DFT results

At the transition-state theory on optB88-vdW//r2SCAN+rVV10 level, the reaction O-H* + Ru(tmm)(CO)3 → O-Ru(CO)3(tmm·H)* (Ru(tmm)(CO)3 = tricarbonyl(trimethylenemethane)ruthenium) on amorphous SiO2 with a methylated surface, used as a model of SiOCH, having 2.8 Si-CH3 and 1.4 OH per square nanometer (1.45 nm² cell, gas at 10 Pa) (remark: r2SCAN+rVV10 missed its lab check on sticking probabilities; one patch of a glass that a learned potential made; the saddle may be that of another motion; the slab may have a lower form) shows an Ea(from adsorbed state, 250 °C) in the Arrhenius rate law of 0.98 eV, a decadic logarithm of the rate coefficient in s⁻¹ for reaction out of the adsorbed state at 250 °C of 3.5, a log10 kr (reverse reaction, kr in s⁻¹) at 250 °C of 1.6 and a log10 of the gross forward rate per site in s⁻¹ at 250 °C, not corrected for the reverse reaction of -3.3. At the transition-state theory on HSE06-D3(BJ)//r2SCAN+rVV10 level, the reaction [C6H6N]* + HfCl4 → Cl* + [C6H6N]HfCl3 at a full inhibitor layer of aniline (bound by aniline + OH* → C6H6N* + H2O; 4.3 per nm²) on OH-terminated amorphous InGaZnO4 (6.9 OH nm⁻²) (1.16 nm² cell, gas at 10 Pa) (remark: not checked against measurements; one patch of a glass that a learned potential made; the slab has a lower form; with estimated vibrations) shows an Ea(from adsorbed state, 250 °C) in the Arrhenius rate law of 1.28 eV, a decadic logarithm of the rate coefficient in s⁻¹ for reaction out of the adsorbed state at 250 °C of -0.8, a log10 kr (reverse reaction, kr in s⁻¹) at 250 °C of 10.1 and a lg of the reactive collision probability at the surface at 250 °C of -11.9. According to transition-state theory on r2SCAN+rVV10, the reaction O-H* + HfCp(NMe2)3 → O-Hf(C5H5)(NMe2)2* + HNMe2 (HfCp(NMe2)3 = (cyclopentadienyl)tris(dimethylamido)hafnium) at a full inhibitor layer of benzenethiol (bound by PhSH + OH* → C6H5S* + H2O; 4.2 per nm²), less one molecule per cell, on OH-terminated amorphous HfO2 (6.7 OH nm⁻²) (1.19 nm² cell, gas at 10 Pa) (remark: not checked against measurements; a surface atom is drawn up, over an unknown barrier; from a constrained structure, not a true saddle; one patch of a glass that a learned potential made; the true top may be higher; with estimated vibrations) has an Ea(from adsorbed state, 250 °C) in the Arrhenius rate law of 0.87 eV, a log10 of the frequency factor for reaction of the adsorbed molecule in s⁻¹ at 250 °C of 8.1, a decadic logarithm of the rate coefficient in s⁻¹ for reaction out of the adsorbed state at 250 °C of -0.3, a log10 kr (reverse reaction, kr in s⁻¹) at 250 °C of 6.7 and a lg of the reactive collision probability at the surface at 250 °C of -11.8. According to transition-state theory on ωB97M-V//r2SCAN+rVV10, the reaction [C4H10O3Si]H* + Hf(NMe2)4 → [C4H10O3Si]Hf(NMe2)3* + HNMe2 (Hf(NMe2)4 = tetrakis(dimethylamido)hafnium) at a full inhibitor layer of butyltrihydroxysilane (bound by Si(nBu)(OH)3 + NH2* → SiC4H11O3* + NH3; 3.4 per nm²), less one molecule per cell, on a-Si3N4 with 4.3 NH2/nm² and 4.3 NH/nm² (1.16 nm² cell, gas at 10 Pa) (remark: not checked against measurements; an unconfirmed saddle; its edge-sharing tetrahedra may be unusually reactive; one patch of a glass that a learned potential made; the reference layer relaxed to a lower form; the slab has a lower form; with estimated vibrations) has an Ea(from adsorbed state, 250 °C) in the Arrhenius rate law of 0.09 eV, a decadic logarithm of the rate coefficient in s⁻¹ for reaction out of the adsorbed state at 250 °C of 8.6, a log10 kr (reverse reaction, kr in s⁻¹) at 250 °C of 5.8 and a lg of the reactive collision probability at the surface at 250 °C of 0.0. At the transition-state theory on HSE06-D3(BJ)//r2SCAN+rVV10 level, the reaction [C4H9S]* + MoCl5 → Cl* + [C4H9S]MoCl4 at a full inhibitor layer of butanethiol (bound by BuSH + OH* → C4H9S* + H2O; 4.1 per nm²), less one molecule per cell, on amorphous WO3 with 4.1 OH per nm² (a model of tungsten's native oxide) (1.46 nm² cell, gas at 10 Pa) (remark: not checked against measurements; from a constrained structure, not a true saddle; one patch of a glass that a learned potential made; with estimated vibrations) shows an Ea(from adsorbed state, 400 °C) in the Arrhenius rate law of 1.24 eV, a decadic logarithm of the rate coefficient in s⁻¹ for reaction out of the adsorbed state at 400 °C of 3.9 and a lg of the reactive collision probability at the surface at 400 °C of -2.6. At the transition-state theory on rev-vdW-DF2//r2SCAN+rVV10 level, the reaction AlMe3 → C3H8Al* + H* (by C-H scission; AlMe3 = trimethylaluminium) at a full inhibitor layer of acetic acid (bound by AcOH → C2H3O2* + ½ H2; 7.4 per nm²), less one molecule per cell, on clean W(110) (1.48 nm² cell, gas at 10 Pa) (remark: not checked against measurements; the inhibitors move aside, over an unknown barrier; with estimated vibrations) shows an Ea(from adsorbed state, 250 °C) in the Arrhenius rate law of 0.68 eV, a decadic logarithm of the rate coefficient in s⁻¹ for reaction out of the adsorbed state at 250 °C of 6.6, a log10 kr (reverse reaction, kr in s⁻¹) at 250 °C of 7.1 and a lg of the reactive collision probability at the surface at 250 °C of -12.6. According to transition-state theory on rev-vdW-DF2//r2SCAN+rVV10, the reaction Ru(EtCp)(NC4H4) → C11H12NRu* + H* (by C-H scission; Ru(EtCp)(NC4H4) = (ethylcyclopentadienyl)(pyrrolyl)ruthenium) on clean Mo(110) (1.12 nm² cell, gas at 10 Pa) (remark: this method missed its lab check on sticking probabilities; the adsorbed molecule has a nearly broken bond; with estimated vibrations) has an Ea(from adsorbed state, 250 °C) in the Arrhenius rate law of 0.47 eV and a decadic logarithm of the rate coefficient in s⁻¹ for reaction out of the adsorbed state at 250 °C of 7.9. According to transition-state theory on HSE06-D3(BJ)//r2SCAN+rVV10, the reaction MoCl5 → MoCl4* + Cl* at a full inhibitor layer of acetic acid (bound by AcOH + OH* → C2H3O2* + H2O; 5.7 per nm²), less one molecule per cell, on wurtzite CoO(0001) with 5.7 bridging OH per nm² (a model of cobalt's native oxide) (1.40 nm² cell, gas at 10 Pa) (remark: not checked against measurements; from a constrained structure, not a true saddle; its electronic state is in doubt; the rate leaves out the wait in a deeper state, so may be far too fast; the top may be a constrained point on the way into the layer; with estimated vibrations) has an Ea(from adsorbed state, 400 °C) in the Arrhenius rate law of 0.53 eV, a decadic logarithm of the rate coefficient in s⁻¹ for reaction out of the adsorbed state at 400 °C of 9.2 and a lg of the reactive collision probability at the surface at 400 °C of -3.0.